{"formula": "cubic boron monoarsenide", "sg": "F-43m, no. 216", "xc": "BLYP", "static k value": 9.8}